At the OFR2 level, Al1 Ge1 Sc1 (I4/mmm) shows a formation energy of -0.6 eV per atom.
According to DFT-r2SCAN, a germanium dopant on a phosphorus site (Ge_P) (site 4 of 4) in Ga3 In3 P4 Sb2 (Pmm2) (site fraction 1/8) has a lattice constant a of 4.146 Å, a lattice constant b of 4.126 Å, a lattice constant c of 18.17 Å, a mean distance from the doped site to its 4 nearest neighbours of 2.511 Å and a change in volume per atom of 0.858 %.
At the DFT-PBEsol level, Ag1 Ni2 Sn4 (R-3m) shows a formation energy of -0.2 eV per atom.
At the PET-MAD-S 1.6 (machine-learned potential) level, the (001) surface of MoAl (Fd-3m) (9.3 Å film) shows a surface energy of 2.5 J/m².
According to DFT-HSE06, the neutral calcium vacancy (V_Ca) (12-fold site) in Al2 Ca3 Ga4 (C2/m) (supercell size: 27 atoms, reference: pure elements) (remark: doubtful: it includes the strain energy of another functional's geometry) has a formation energy of 2.6 eV.
According to DFT-HSE06, a sheet of Mn1 O8 Pt3 has a theoretical widest gap near the Fermi level of 2.862 eV, a theoretical gap between filled and empty levels of 2.862 eV and a largest spin moment on one atom of 3.123 μB.
According to DFT-HSE06, Ta3 W1 (R-3m) has a theoretical band gap of 0.0 eV.
According to DFT-r2SCAN, a neutral aluminum-on-gold antisite defect (Al_Au) (5-fold site) in Al2 Au2 Sr1 (P4/nmm) (periodic cell with 40 atoms) has a mean outward shift of the defect site's first shell of neighbours of 0.047 Å and a largest shift of a host atom of 0.180 Å.
According to PET-OMAD-S (machine-learned potential), Mg1 Na2 Se4 Sn1 (I-4) has a formation energy of -0.9 eV per atom.
According to DFT-HSE06, a gadolinium dopant on a lanthanum site (Gd_La) (18-fold site) in B1 Co4 La1 (P6/mmm) (site fraction 1/6) (remark: doubtful: the cell isn't fully relaxed) has a substitution energy of -2.3 eV.
According to DFT-r2SCAN, In substituting for Cr in CrIr3 (Pm-3m) (1 in 8) has a substitution energy of 1.3 eV.
At the DFT-HSE06 level, Pb8Sn2S8TeSe (Amm2) shows a volume of 28 Å³ per atom.
At the PBEsol+SOC level, the (001) face of Ag1 Ce1 Si2 (Cmcm) (6.2 Å thick film) shows a surface energy of 1.4 J/m².
At the PET-OMAD-S (machine-learned potential) level, ordered BaCaZn0.25Cd0.75 (Cm) shows a formation energy of -0.2 eV per atom.
At the DFT-r2SCAN level, the (100) face of K3 Ni1 O2 (P42/mnm) (6.0 Å thick film) shows an electron affinity of 1.5 eV.
At the DFT-r2SCAN level, a zirconium dopant on a titanium site (Zr_Ti) in In5 Ti2 (P4/mbm) (site fraction 1/8) shows a lattice constant a of 10.07 Å, a lattice constant c of 3.004 Å, a mean distance from the doped site to its 12 nearest neighbours of 3.057 Å and a change in volume per atom of 1.372 %.
At the WC level, the (110) face of Au1 Ir2 Zn3 (P4/mmm) (6.5 Å thick film) (remark: doubtful: it includes the strain energy of another functional's geometry) shows a surface energy of 1.8 J/m².
According to DFT-r2SCAN, an oxygen dopant on a carbon site (O_C) (next to 6 Zr) in C6 Ti1 Zr5 (P-1) (site fraction 1/18) has a density of states within about 0.4 eV of the Fermi level of 0.155 states/eV per atom.
According to DFT-PBEsol, the (110) face of Ni2 W1 (Immm) (10.6 Å thick film) has a surface energy of 2.7 J/m².
At the DFT-r2SCAN level, the (100) surface of SrAg2Te2 (I4/mmm) (6.3 Å film) shows a mean distance to the nearest neighbour of 2.848 Å, a distance between the film's outermost nuclei of 5.155 Å and a shortest distance between two atoms of 2.661 Å.
At the DFT-PBEsol level, the (0001) face of Mo3 Nb1 (R-3m) (4.6 Å thick film) shows a work function of 3.7 eV.
According to DFT-HSE06, Cr1 Cs1 I3 (Pbcn) (remark: doubtful) has a theoretical widest gap near the Fermi level of 1.512 eV.
According to DFT-HSE06, Al2 Au8 Zn1 (P-1) has a density of states within about 0.4 eV of the Fermi level of 0.199 states/eV per atom.
At the r2SCAN-L level, B substituting for C in V4SnC2Se (P-6m2) (1 in 8) shows a density of states within about 0.4 eV of the Fermi level of 0.750 states/eV per atom.
At the optB88-vdW level, a neutral Ir vacancy (5-fold site) in La2Ir3NiP4 (P-4m2) (40-atom cell, from the pure elements) (remark: doubtful: it includes the strain energy of another functional's geometry) shows a formation energy of 1.8 eV.
At the DFT (LDA) level, Ge3 S1 Se2 (Amm2) shows a density of states within about 0.4 eV of the Fermi level of 0.107 states/eV per atom.
According to DFT-PBEsol, Co1 Mn1 Ni14 Pd6 Pt2 (Fmm2) has a magnetic moment of 0.7 μB per atom.
According to DD-RSH-CAM, a tin dopant on an iron site (Sn_Fe) in As1 Fe1 O4 (C2) (site fraction 1/4) has a theoretical widest gap near the Fermi level of 5.346 eV, a theoretical gap between filled and empty levels of 1.253 eV, a net spin moment of the cell of 4 μB and a largest spin moment on one atom of 4.307 μB.
At the DFT-PBEsol level, the (100) face of Cr1 K1 Li1 O4 (I-4) (11.0 Å thick film) shows a surface energy of 0.2 J/m².
According to BLYP, Co1 Mn2 Ni1 (P4/mmm) has a magnetic moment of 2.2 μB per atom.
At the DFT-r2SCAN level, Al1 Ir1 Ta1 Tc1 (F-43m) shows a lattice constant a of 6.197 Å, a density of 13.90 g/cm³, a mean distance to the nearest neighbour of 2.683 Å and a shortest distance between two atoms of 2.683 Å.
At the DFT-PBEsol level, Cu1 Eu1 Sb1 (P63/mmc) shows a largest spin moment on one atom of 6.840 μB.